First-principles data

LaPS (Pnma) (temperature: 300 K) was studied in r²SCAN, where its v_median of heat carriers along the axis of smallest κ equals 1.9 km/s and its median heat-carrier lifetime in the least thermally conductive direction equals 19 ps. Within r2SCAN+rVV10, CeBiOS2 (P4/nmm) (temperature: 300 K) is found to have a median group velocity of heat-carrying phonons along the direction of highest thermal conductivity of 2.1 km/s and a median phonon lifetime (heat-carrying modes, κ_max direction) of 1.5 ps. Mg2Ga2Te2S3 (P-3m1) (temperature: 300 K) was studied in r2SCAN+rVV10, where its v_median of heat carriers along the axis of smallest κ equals 1.3 km/s and its median heat-carrier lifetime in the least thermally conductive direction equals 40 ps. Within r2SCAN+rVV10, ordered Mg0.5Hg0.5Se (Pmn21) (temperature: 300 K) is found to have a median group velocity of heat-carrying phonons along the direction of highest thermal conductivity of 1.5 km/s and a median phonon lifetime (heat-carrying modes, κ_max direction) of 4.1 ps. Mn3PS8 (R-3m) (temperature: 300 K) was studied in r2SCAN+rVV10, where its v_median of heat carriers along the axis of smallest κ equals 1.7 km/s and its median heat-carrier lifetime in the least thermally conductive direction equals 56 ps. SrLa2Ta2N6 (I4/mmm) (temperature: 300 K) was studied in r²SCAN, where its v_median of heat carriers along the axis of smallest κ equals 1.9 km/s and its median heat-carrier lifetime in the least thermally conductive direction equals 13 ps. AgTeO4 (P21/c) (temperature: 300 K) was studied in r²SCAN, where its median group velocity of heat-carrying phonons along the direction of highest thermal conductivity equals 2.4 km/s and its median phonon lifetime (heat-carrying modes, κ_max direction) equals 19 ps. Within r2SCAN+rVV10, BiTeCl (P63mc) (temperature: 600 K) is found to have a median group velocity of heat-carrying phonons along the direction of highest thermal conductivity of 1.2 km/s and a median phonon lifetime (heat-carrying modes, κ_max direction) of 7.8 ps. Zr2Al4C5 (R-3m) (temperature: 600 K) was studied in r²SCAN, where its median group velocity of heat-carrying phonons along the direction of highest thermal conductivity equals 2.8 km/s and its median phonon lifetime (heat-carrying modes, κ_max direction) equals 3.3 ps. CaV2O6 (C2/m) (temperature: 300 K) was studied in r²SCAN, where its median group velocity of heat-carrying phonons along the direction of highest thermal conductivity equals 3.2 km/s and its median phonon lifetime (heat-carrying modes, κ_max direction) equals 1.2 ps. MgZrSe3 (P21/m) (at 600 K) was studied in r2SCAN+rVV10, where its median group velocity of heat-carrying phonons along the direction of highest thermal conductivity equals 1.6 km/s and its median phonon lifetime (heat-carrying modes, κ_max direction) equals 2.7 ps. Within r2SCAN+rVV10, ZrSeS2 (P21/m) (temperature: 600 K) is found to have a v_median of heat carriers along the axis of smallest κ of 1.4 km/s and a median heat-carrier lifetime in the least thermally conductive direction of 36 ps. Within r²SCAN, matlockite-type NdOCl (temperature: 600 K) is found to have a median group velocity of heat-carrying phonons along the direction of highest thermal conductivity of 2.2 km/s and a median phonon lifetime (heat-carrying modes, κ_max direction) of 2.0 ps. BaCr(AsO4)2 (C2/m) (at 600 K) was studied in r2SCAN+U, where its v_median of heat carriers along the axis of smallest κ equals 1.8 km/s and its median heat-carrier lifetime in the least thermally conductive direction equals 2.2 ps. BaNd2NiO5 (Immm) (temperature: 300 K) was studied in r2SCAN+U, where its median group velocity of heat-carrying phonons along the direction of highest thermal conductivity equals 2.2 km/s and its median phonon lifetime (heat-carrying modes, κ_max direction) equals 1.8 ps. Nb2Se (C2/m) (temperature: 600 K) was studied in r²SCAN, where its v_median of heat carriers along the axis of smallest κ equals 1.7 km/s and its median heat-carrier lifetime in the least thermally conductive direction equals 7.3 ps. BaRhSbO6 (P312) (temperature: 300 K) was studied in r²SCAN, where its median group velocity of heat-carrying phonons along the direction of highest thermal conductivity equals 1.9 km/s and its median phonon lifetime (heat-carrying modes, κ_max direction) equals 9.0 ps. NaNdS2 (R-3m) (temperature: 600 K) was studied in r²SCAN, where its median group velocity of heat-carrying phonons along the direction of highest thermal conductivity equals 1.8 km/s and its median phonon lifetime (heat-carrying modes, κ_max direction) equals 3.0 ps. ScGaS3 (Pnma) (at 300 K) was studied in r²SCAN, where its v_median of heat carriers along the axis of smallest κ equals 2.0 km/s and its median heat-carrier lifetime in the least thermally conductive direction equals 67 ps. Within r2SCAN+U, MnGaIrO6 (C2/c) (temperature: 600 K) is found to have a v_median of heat carriers along the axis of smallest κ of 1.9 km/s and a median heat-carrier lifetime in the least thermally conductive direction of 5.8 ps. Within r²SCAN, beta-Y2NCl3 (temperature: 300 K) is found to have a median group velocity of heat-carrying phonons along the direction of highest thermal conductivity of 2.2 km/s and a median phonon lifetime (heat-carrying modes, κ_max direction) of 7.5 ps. CuMoO4 (P-1) (temperature: 300 K) was studied in r²SCAN, where its median group velocity of heat-carrying phonons along the direction of highest thermal conductivity equals 2.6 km/s and its median phonon lifetime (heat-carrying modes, κ_max direction) equals 7.1 ps. GeTe (Pnma) (at 300 K) was studied in r2SCAN+rVV10, where its median group velocity of heat-carrying phonons along the direction of highest thermal conductivity equals 1.4 km/s and its median phonon lifetime (heat-carrying modes, κ_max direction) equals 13 ps. SrBiSbO6 (P-31c) (temperature: 600 K) was studied in r²SCAN, where its v_median of heat carriers along the axis of smallest κ equals 1.6 km/s and its median heat-carrier lifetime in the least thermally conductive direction equals 8.3 ps. CuCo3(PO4)4 (Pm) (temperature: 600 K) was studied in r2SCAN+U, where its median group velocity of heat-carrying phonons along the direction of highest thermal conductivity equals 2.4 km/s and its median phonon lifetime (heat-carrying modes, κ_max direction) equals 1.3 ps. Within r2SCAN+rVV10, SiNF (Pmn21) (temperature: 600 K) is found to have a median group velocity of heat-carrying phonons along the direction of highest thermal conductivity of 4.9 km/s and a median phonon lifetime (heat-carrying modes, κ_max direction) of 1.5 ps. PdAuTeO6 (C2/c) (temperature: 600 K) was studied in r²SCAN, where its median group velocity of heat-carrying phonons along the direction of highest thermal conductivity equals 1.9 km/s and its median phonon lifetime (heat-carrying modes, κ_max direction) equals 10 ps. IrTe6I3 (R-3c) (at 300 K) was studied in r2SCAN+rVV10, where its v_median of heat carriers along the axis of smallest κ equals 0.80 km/s and its median heat-carrier lifetime in the least thermally conductive direction equals 24 ps. Within r2SCAN+rVV10, TeSe2 (C2) (at 600 K) is found to have a v_median of heat carriers along the axis of smallest κ of 0.98 km/s and a median heat-carrier lifetime in the least thermally conductive direction of 4.5 ps. Within r2SCAN+rVV10, MgGa2Se4 (R-3m) (temperature: 300 K) is found to have a median group velocity of heat-carrying phonons along the direction of highest thermal conductivity of 1.7 km/s and a median phonon lifetime (heat-carrying modes, κ_max direction) of 16 ps. CdBe4Te5 (I-4m2) (temperature: 600 K) was studied in r2SCAN+rVV10, where its median group velocity of heat-carrying phonons along the direction of highest thermal conductivity equals 1.4 km/s and its median phonon lifetime (heat-carrying modes, κ_max direction) equals 12 ps. Ba2ScAlTe5 (Cmc21) (at 300 K) was studied in r2SCAN+rVV10, where its v_median of heat carriers along the axis of smallest κ equals 1.1 km/s and its median heat-carrier lifetime in the least thermally conductive direction equals 23 ps.